Calculated properties

Crystal	Space group	Method	Energy of formation [eV/atom]
Mn₂VTe₅	P1	r2SCAN+rVV10	-0.48